Simulation summary

PBEsol run on Li2NbVSe4 (space group P-6m2) finished: harmonic average of the effective mass of holes over crystal directions = 0.970 m0, arithmetic mean of the Voigt and Reuss shear moduli = 50.69 GPa, VRH Young's modulus = 123.2 GPa, stiffness matrix element C11 = 159.4 GPa, stiffness matrix element C12 = 41.37 GPa
OFR2 run on MgCd2S2Te (space group P3m1) finished: harmonic average of the effective mass of holes over crystal directions = 0.275 m0
MS2 run on RbLiCdTe2 (space group I-4m2) (remark: doubtful) finished: harmonic average of the effective mass of holes over crystal directions = 0.543 m0
r²SCAN+D3(BJ) run on ZrSe2 (space group R-3m), two-dimensional (2D) nanosheet, 2 layers finished: harmonic average of the effective mass of holes over crystal directions = 0.203 m0
r²SCAN+rVV10 run on PbMnBr4 (space group P2/m) (remark: doubtful) finished: harmonic average of the effective mass of holes over crystal directions = 1.463 m0
LDA run on BiSbSe2Te (space group P2_1/m) (remark: doubtful: the gap is so narrow that the bands may be inverted) finished: harmonic average of the effective mass of holes over crystal directions = 0.086 m0
TASK run on NaAlSnPbO6 (space group R3) (remark: doubtful) finished: harmonic average of the effective mass of holes over crystal directions = 3.541 m0
HSE06+D3 run on BiSb5Se4S2Te3 (space group P1) (remark: doubtful) finished: harmonic average of the effective mass of holes over crystal directions = 0.440 m0